Calculated properties

* diffusion of the pair of substitutional P and a vacancy on Co sites along the Σ5 (310)[001] symmetric tilt grain boundary in fluorite CoSi2: r2SCAN (remark: not checked against measurements; the defect's lowest form includes an antisite, and might come apart) point-defect segregation energy from bulk CoSi2 (negative if exothermic) -2.96 eV